{"compound": "bare Rh(111)", "system": "Si atom (bonded to 3 C and Cl) of intact adsorbed SiMe3Cl, coverage 1.01 per nm²", "method": "PBEsol ΔSCF on r2SCAN+rVV10 geometries", "remark": "not checked against measurements; at best metastable, as a reacted form is lower", "ΔBE(Si 2p3/2) vs. Si bonded to 3 C and Cl in Me3SiCl(g) after adding Φ of the adsorbate-free surface [eV]": -0.60}
{"compound": "bare Cu(111)", "system": "tetrakis(dimethylamido)hafnium adsorbed on a full inhibitor layer of 1,2,4-triazole (bound by triazole → C2H2N3* + ½ H2; 5.4 per nm²), 1.48 nm² cell", "method": "transition-state theory on r2SCAN+rVV10", "remark": "not checked against measurements; with estimated vibrations", "activation energy for molecular desorption from the Arrhenius equation at 250 °C [eV]": 1.84, "log10 of the prefactor of molecular desorption in s⁻¹ at 250 °C": 22.3, "150 °C rate constant for desorption as the intact molecule, as log10(k/s⁻¹)": 0.4, "250 °C rate constant for desorption as the intact molecule, as log10(k/s⁻¹)": 4.6, "350 °C rate constant for desorption as the intact molecule, as log10(k/s⁻¹)": 7.4}